DFT results

Task: estimate the PBEsol at r2SCAN's lattice result for Ca substituting for Al paired with Si substituting for Al in α-Al2O3 [R-3c, #167] (charge -2, C1 symmetry, local vibrational mode: the only one, mainly a stretch of O-Si) (remark: its lab check passed, but had no case like this).
Answer: harmonic vibrational frequency 913 1/cm

Q: What does r2SCAN+rVV10 give for the band of the antisymmetric Si-O stretch of O bonded to two Si (one mode per cell) at the reacting site before the step O-H* + O-SiMe2(NMe2)* → (O)2SiMe2* + HNMe2 (earlier: SiMe2(NMe2)2 binds at O-H and loses NMe2 as HNMe2) on amorphous SiO2 surface with 4.1 OH groups per nm² (1.5 nm² surface cell) (remark: such values missed their lab check in r2SCAN+rVV10; one small patch, and a learned potential made the glass)?
A: The harmonic frequency is 1061 1/cm.

Q: What does r2SCAN+rVV10 give for the band of the bend of CH bonded to two C and two Mo (mixed with the bend of CH bonded to two C and Mo; C-C stretch of CH bonded to two C and two Mo; the 6th highest in wavenumber of 7 such; 2 modes per cell) at the reacting site after the step RuCp2 → Ru(C5H5)* + C5H5* on bare Mo(110) (1.1 nm² cell) (remark: such values missed their lab check in r2SCAN+rVV10; the product may have lower forms)?
A: The intensity-weighted centroid of the harmonic frequencies is 871 1/cm.

Task: estimate the PBEsol result for the band of the bend of OH bonded to two Hf (mixed with the skeletal bend at Mo bonded to five F and two O; symmetric Mo-F stretch of F bonded to Hf and Mo; the lower in wavenumber of 2 such; one mode per cell) at the reacting site before the step O-MoF5* + H2O → O-MoF4(OH)* + HF (earlier: MoF6 binds at O-H and loses F as HF) on hydroxyl-terminated monoclinic HfO2(-111) with 2.3 terminal and 2.3 bridged OH per nm² (1.3 nm² surface cell) (remark: such values missed their lab check in r2SCAN+rVV10; other bonds also changed, which the equation doesn't show; less sure, as it couples to atoms that were held).
Answer: harmonic frequency 347 1/cm

Task: estimate the RPBE at r2SCAN's lattice result for Mg on Ga's site next to N on O's site in β-Ga2O3 [C2/m] (charge +3, at a 6-fold site of Ga and a 3-fold site of O, C1 symmetry, local vibrational mode: the highest of 2) (remark: its lab check passed, but had no case like this).
Answer: harmonic vibrational frequency 1070 1/cm

Task: estimate the PBEsol at r2SCAN's lattice result for B substituting for Si paired with a C antisite on the Si site in 4H-SiC [P6_3mc, #186] (4H polytype, charge 0, C1 symmetry, local vibrational mode: the 3rd highest of 5 found about its light atoms, mostly of atoms other than the defect's C and B, in a phonon gap) (remark: its lab check passed, but had no case like this; further local modes may be missing).
Answer: harmonic vibrational frequency 692 1/cm

Task: estimate the r²SCAN result for a Ga antisite on the Sb site paired with an interstitial H atom in zinc-blende GaSb [F-43m, #216] (charge -1, Cs but nearly C3v symmetry, local vibrational mode: the highest of 5, an asymmetric Ga-H-Ga stretch) (remark: rough, as the stretch pulls hard on its neighbours).
Answer: harmonic vibrational frequency 1981 1/cm, harmonic vibrational frequency (64-site supercell, single k-point) 1943 1/cm and harmonic wavenumber with deuterium substituted for the hydrogen atom of the defect 1405 1/cm

Task: estimate the r2SCAN+rVV10 result for the band of the antisymmetric Hf-N stretch of N bonded to two C and Hf (mixed with the N-C stretch of CH2 bonded to C and N; rock of CH3 bonded to N; one mode per cell) at the reacting site after the step O-H* + Hf(NEtMe)4 → O-Hf(NEtMe)3* + HNEtMe on OH/H-terminated Ge(100)-(2×1) (one of each per dimer, all OH on the same side of the dimer row) (1.3 nm² surface cell) (remark: the product may have lower forms).
Answer: harmonic frequency 516 1/cm and vibrational wavenumber in the harmonic approximation with hydrogen exchanged for deuterium 459 1/cm